Simulation summary

Cu3InO6 (Cmmm) was studied in r²SCAN, where its mean atomic volume equals 10.4 Å^3/atom.
Within r2SCAN+rVV10, Y3Te2 (Pnma) is found to have a rigidity modulus of 40 GPa and an elastic modulus of 100 GPa.
titanium tritelluride (TiTe3) (P21/m) was studied in r2SCAN+D4, where its sliding energy barrier equals 1.97 meV Å⁻² and its interlayer sliding barrier (at the harder gap if there are two) equals 1.97 meV Å⁻².
Within r²SCAN, NiLaAs (P63/mmc) is found to have a density of 7.34 g/cc, an atomisation energy per atom of 5.00 eV atom⁻¹ and a D(E_F) of 0.309 per eV per atom.
scandium aluminate (ScAlO3) (R-3) was studied in r²SCAN, where its bulk modulus B_0 equals 217 GPa. Experiment gives ScAlO3 (GdFeO3-type perovskite, Pnma) a bulk modulus of 218 GPa (isothermal, from high-pressure compression).
The (100) surface of Sr2Ru3O10 (C2/m) was studied in r2SCAN+rVV10, where its surface formation energy equals 0.55 J/m2.
The (11-20) surface of Ta5Si3B (P63/mcm) was studied in r²SCAN, where its electron work function equals 4.51 eV.
Within RPA on RPBE's orbitals, for r2SCAN+rVV10's lowest face, TiZrAs (I4/mmm) is found to have a surface energy γ (RPA) of 1.90 J/m2.
Within r²SCAN, a dilute Mn solute in Hf5MoN6 (C2/m) is found to have a solution energy of Mn relative to its pure element of -0.86 eV, a solution energy of Mn at the solubility limit of -0.86 eV and a lattice volume change per dissolved manganese atom of 1.7 Å³.
MgZn3O4 (I-42m) was studied in r2SCAN+rVV10, where its surface energy of the most stable (001) termination equals 2.031 J/m2.
ordered CuIn0.0625Al0.9375Se1.5S0.5 (P1) was studied in B3LYP, where its calculated band gap with SOC equals 2.46 eV, its density equals 4.31 g/cc and its E_hull (compound itself excluded from the hull) equals 9 meV atom⁻¹.
Within HSE, KSn(C2O4)F (P21/c) is found to have a calculated band gap of 3.69 eV.
NiAs-type palladium monotelluride was studied in r²SCAN, where its E_surf for the lowest-energy termination of the most easily formed face equals 0.30 J/m2 and its electron work function for the energetically most favorable surface orientation and termination equals 4.90 eV.
Within r2SCAN+rVV10, Al9Sr19N9 (C2/m) (remark: the magnetic order is undecided) is found to have a largest atomic magnetic moment of 0.16 μB, a volume magnetization μ_0M of 0.01 T, an absolute DOS spin polarization at E_F of 30 % and an energy of the lowest non-ferromagnetic order relative to the ferromagnetic state of 0.0 meV per magnetic atom.
Be4Te3Se (I-42m) was studied in HSE, where its calculated minimum direct band gap equals 2.74 eV.
Within r2SCAN+rVV10, AuSbTe (C2/m) is found to have a mean atomic volume of 29.5 Å^3/atom.
Within r2SCAN+rVV10, KBaBiWO6 (F-43m) is found to have a heat of formation of -2.34 eV atom⁻¹.
Within r²SCAN, N in an interstitial position (N(i)) in low tridymite (silica) (Cc) (remark: with one O atom pushed out of its site) is found to have a volume occupied by a single inserted N atom of 7.6 Å³.
Within HSE, BaMn2O4 (P21/c) is found to have a calculated minimum direct band gap of 4.00 eV.
Within r²SCAN, SnPd14Mg (P4/mmm) is found to have a density of 11.13 g/cc, an E_hull (compound itself excluded from the hull) of 12 meV atom⁻¹, an atomisation energy per atom of 4.15 eV atom⁻¹ and a D(E_F) of 1.05 per eV per atom.
Within PBE0, GeSi2O6 (C2) is found to have a calculated minimum direct band gap of 7.76 eV, a density of 3.12 g/cc and an E_hull (compound itself excluded from the hull) of 18 meV atom⁻¹.
Within r²SCAN, Al18Cr18V18C17 (P-3m1) (spin-unpolarized) is found to have a heat of formation of -0.31 eV atom⁻¹.
Within r2SCAN+rVV10, the (02-21) face of In2Te (P-3m1) is found to have an electron work function of 3.83 eV.
LiMgAlH6 (P321) was studied in HSE, where its calculated band gap equals 4.53 eV.
GaLaTe2 (R-3m) was studied in HSE06+D3, where its mean atomic volume equals 33.9 Å^3/atom.
ZrSeS (P21/m) was studied in DD-r2SCANH with spin-orbit coupling, where its DD-r2SCANH minimum direct gap minus fundamental gap equals 0.22 eV.
ZnBeGe2N4 (I-4) was studied in HSE06 with spin-orbit coupling where it matters, over all directions, where its m_e* equals 0.28 m_0.
Within r2SCAN+U, the (11-2) surface of CaLaFeSbO6 (P1) (remark: with the NH3 split) is found to have an energy of adsorption of NH3 at a metal or metalloid ion site of -1.80 eV.
Within r2SCAN+rVV10, InAsTe3 (P21/m) is found to have a mean atomic volume of 30.2 Å^3/atom.
Within r²SCAN, NbTi3La3Ba2O15 (P3c1) is found to have a mean atomic volume of 13.2 Å^3/atom.
Tm2Ni2In (Cmmm) was studied in r²SCAN (remark: 4f moments left out), where its magnetic moment equals 0.00 μB/atom.
Within r²SCAN, the (001) face of Ta7B4C4 (Immm) is found to have an electron work function of 3.08 eV.